Computed values

Task: estimate the DFT-PBEsol result for ordered Pt2CuSe1.5S1.5 (No. 156).
Answer: mean atomic volume 17.4 Å3/atom